Crystal  Space group  Functional  Crystal density [g cm⁻³]  Formation energy with respect to competing phases [meV/atom]  E_coh per atom [eV/atom]
InGeSbO6  P312, trigonal  r²SCAN  6.60  14  4.62